Computed values

## CdZn4S4Se in I-4m2, I substituting for Se, 1 in 5
HSE06 results
remark: doubtful: it includes the strain energy of another functional's geometry
substitution energy: 2.38 eV

## tetragonal BaAgIn$_{6}$ in P4/mmm, substitutional palladium on the silver site (Pd$_\text{Ag}$), sublattice concentration 1/4
r2SCAN results
remark: doubtful
substitution energy: -1.04 eV

## trigonal Hf$_{4}$S$_{3}$Se$_{4}$Te in P3m1, substitutional zirconium on the hafnium site (Zr$_\text{Hf}$) (site 2 of 4), sublattice concentration 1/12
SCAN+rVV10 results
substitution energy: -0.12 eV

## L12 TiAl3 in Pm-3m, Sn substituting for Al, 1 in 24
BLYP results
remark: doubtful: it includes the strain energy of another functional's geometry
substitution energy: 1.67 eV